Calculations on CuLuO3 in Pnma, no. 62 with r2SCAN+U, Reuss's bound at 300 K yield a K_R (300 K, r2SCAN+U) of 136.6 GPa.
With r2SCAN+U+rVV10, we obtain for FeI3 (iron(III) iodide) in Fd-3m, no. 227 a stabilization energy of the most stable spin configuration found, collinear or not, relative to the trial's own configuration of 0.0 meV per magnetic atom, a stabilisation energy of non-collinear magnetic order at fixed crystal structure of 1.8 meV per magnetic atom, an energy gain of noncollinear order over the lowest collinear state of 0.0 meV per magnetic atom, an E(lowest coplanar or collinear) − E(noncoplanar) of 0.0 meV per magnetic atom, an energy of the FM state above the lowest magnetic order (collinear or noncollinear) of 110 meV per magnetic atom and a μ₀M (noncollinearity allowed) of 0.00 T.
With r2SCAN+rVV10, we obtain for Y2MoO5(O2) in P2/c a D_calc of 5.10 g/cc, a formation energy with respect to competing phases of 102 meV atom⁻¹ and an atomisation energy per atom of 6.30 eV/atom.
Calculations on Cu2Eu3Se4 in R-3m, no. 166 with r2SCAN meta-GGA (remark: the magnetic order is undecided) yield a net magnetic moment μ of 2.3 Bohr magnetons per atom.
With r2SCAN+U, we obtain for InMoO5Zn2 in R3m, no. 160 (remark: the magnetic order is undecided) a maximum atomic magnetic moment μ_max of 1.88 μ_B, a spontaneous magnetization of 0.31 T and an energetic preference for ferromagnetism over the lowest-lying alternative ordering of 0.0 meV per magnetic atom.
Calculations on As5Mo3 in P-4n2, no. 118 with r2SCAN+rVV10 yield a net magnetic moment μ of 0.0 Bohr magnetons per atom.
With r2SCAN meta-GGA, we obtain for the Ge2Mn3SiTi3 (20-21) surface in P-62m, no. 189 a surface energy σ of 1.9 J/m2.
Calculations on BiScTe3 in P4/nmm, no. 129 with r2SCAN+rVV10 yield a D_calc of 7.09 g/cc, a formation energy with respect to competing phases of 262 meV atom⁻¹, an atomisation energy per atom of 3.45 eV/atom and an electronic density of states at the Fermi level N(E_F) of 0.36 per eV per atom.
With r2SCAN+rVV10, we obtain for AlMoO3(PO4) in P21/c an E_f of -2.5 eV/atom.
Calculations on NiO5Zr2 in P2/m, no. 10 with r2SCAN+U yield a maximum atomic magnetic moment μ_max of 1.64 μ_B and a spontaneous magnetization of 0.00 T.
With r2SCAN meta-GGA, we obtain for MgNb2Si in P4_2/mmc, no. 131 a D_calc of 5.93 g/cc, a formation energy with respect to competing phases of 383 meV atom⁻¹, an atomisation energy per atom of 4.92 eV/atom and an electronic density of states at the Fermi level N(E_F) of 0.57 per eV per atom.
Calculations on Ga3P2Rh in P6_3/mmc, no. 194 with r2SCAN+rVV10 yield an atomic volume of 17 A^3/atom.
With r2SCAN meta-GGA, we obtain for BSc3Sn4 in P-1, no. 2 an E_f of -0.5 eV/atom.
With r2SCAN meta-GGA, we obtain for Tb3Cr3Te4 in Pm an E_f of -0.6 eV/atom.
With r2SCAN meta-GGA, we obtain for the As2Hf3Sb (10-12) surface in P6_3/mmc, no. 194 a surface energy σ of 1.1 J/m2.
Calculations on Ag5O4P in P2, no. 3 with r2SCAN+rVV10 yield a net magnetic moment μ of 0.0 Bohr magnetons per atom.